Within r2SCAN, WAl14 (P42/mnm) is found to have a dNN(Al–Al) of 2.57 Å and a closest W–Al contact distance of 2.66 Å.
Within HSE06, triclinic C₄H₁₂O₁₀Sr (P1̄, No. 2) is found to have a computed band gap Eg of 6.13 eV.
tetragonal La₂BeGa₂O₇ (P4̄2₁m, No. 113) was studied in r2SCAN, where its mean net atomic charge of La from Bader analysis equals 2.20 e, its mean net atomic charge of Be from Bader analysis equals 1.76 e, its mean net atomic charge of Ga from Bader analysis equals 1.87 e and its mean net atomic charge of O from Bader analysis equals -1.41 e.
rhombohedral Mo₆SbS₈ (R3̄, No. 148) was studied in r2SCAN, where its imaginary part of the interband dielectric function at 3 eV equals 17 and its imaginary part of the interband dielectric function at 5 eV equals 11.